crystal  symmetry  system  functional  remark  electron effective mass [m_e]
ordered Mg0.375Cd0.25Zn0.375Se  No. 35  -  PBE+D3(BJ)  -  0.13
Ba2Al4AsP3  P21  -1.5% uniaxial strain along [100]  PBE  doubtful: the k-points may have missed a band edge, or a crossing of bands  0.63
BaZnCO3F2  P63/m  -  PBEsol  -  0.53
ordered CuIn0.5Al0.5Te2  No. 82  +2.4% uniaxial strain along [110]  optB88-vdW  -  0.05
MoSeTe  No. 187  -  GLLB-SC  -  0.68
Al2O3  No. 148  -1% uniaxial strain along [0001]  r²SCAN  -  0.40
Ruddlesden-Popper Sr2ZrO4  I4/mmm  -0.8% uniaxial strain along [001]  WC  doubtful  0.51
ScPO4  I-4  -  r²SCAN  doubtful  0.68
Mo2O11Ta2  No. 166  +1.5% uniaxial strain along [11-20]  LDA  -  0.66
Ca2O6SnZr  No. 123  -  PBE  -  0.32
Mg7S6Se  No. 44  -  LDA  -  0.22
ordered Cs0.5Rb0.5Cl  No. 123  +2% biaxial strain in the (001) plane, other dimensions held  PBE  -  0.38
CGeInV  No. 160  -  PBEsol  -  0.85
Al2AsGa4P5  No. 25  -  PBEsol  -  0.36
GeSc2SeTe3  No. 44  +3% biaxial strain in the (100) plane  PBE  -  0.50
CaNb2O6  No. 146  -  PBEsol  -  2.35